Within HSE, Lu(H2PO2)3 in C2/m is found to have a theoretical Eg (direct) of 6.91 eV.
Within HSE, CsSnF3 in Cmcm is found to have a theoretical Eg (direct) of 3.45 eV.